We ran r2SCAN+U on xanthiosite (Ni₃(AsO₄)₂) (No. 14) and found that its max. atomic-sphere spin moment ms is 1.71 μ_B and its energy of the lowest competing magnetic order relative to the lowest altermagnetic order is -2.0 meV per magnetic atom.